crystal & symmetry & functional & remark & E$_{form}$ [eV/atom] \\
\hline
Hf$_2$Sb & I4/mmm & HSE06 & doubtful: it includes the strain energy of another functional's geometry & -0.48 \\
Hg$_3$STe$_2$ & Cmc2$_1$ & PET-OMat-S+D3(BJ) (machine-learned potential) & - & -0.12 \\